{"formula": "full-Heusler TaFe2Al", "sg": "Fm-3m", "case": "at 16 GPa", "xc": "GLLB-SC", "theoretical smallest direct gap [eV]": 0.831}